We ran r2SCAN+rVV10 on the etch step (*N)3SiF + H(g) → (*N)2SiHF + *N• (H• breaking the Si-N back bond, from the Si side) on amorphous Si3N4 with 4.3 F and 4.3 NH per nm² (at a site with one Si that starts bonded to F at 1.58, N at 1.73, N at 1.77 and N at 1.80 Å, whose 1.80 Å bond breaks, 1.16 nm² cell) (remark: one patch of a glass that a learned potential made; one site of one small amorphous model; the surface is metastable, as it has a lower form) and found that its Si-H distance at the transition state (a bond that the reaction forms) is 1.58 Å, its scissile Si–N bond length in the transition structure is 2.22 angstrom and its lower limit of the transition-state imaginary vibrational frequency is 200 cm⁻¹.
When the reaction SiH3* → SiH2* + H* (further dissociation; following SiH4 → SiH3* + H*; the grafted Si is bonded to one Al of the surface) on bare Al(111) (1.10 nm² cell) is calculated with r2SCAN+rVV10, the d(Si–H) at the TS (bond cleaved) is 1.91 angstrom and the lower limit of the transition-state imaginary frequency is 115 cm⁻¹.